DFT results

Q: What does r2SCAN+rVV10 give for the added Ni atom (originally bonded to 4 Cl) carrying 1 NMe3 on NiCl2(10-14) with one added NiCl2 unit (surface unit cell of 1.44 nm²)?
A: The Bader atomic charge of Ni is 1.09 e, the Q_Bader(ligands, total) is 0.20 e, the displacement of the Ni atom toward the vacuum is 0.69 Å, the d_min(Ni–surface) is 2.21 Å and the number of remaining Ni–surface bonds is 3.